Simulation summary

vdW-DF3-opt2 predicts that NaGaGeSe4 (I-4) has a formation energy of -0.59 eV/atom.

AM05 predicts that WRu2Ni (I4/mmm) has a formation energy of 0.03 eV/atom.

DFT (PBEsol) gives Fr2KBiH2F4 (I4/mmm) a formation energy of -1.72 eV/atom.

optB86b-vdW predicts that Sr2ZnO2Cl2 (I4/mmm) (remark: doubtful: it includes the strain energy of another functional's geometry) has a formation energy of -2.52 eV/atom.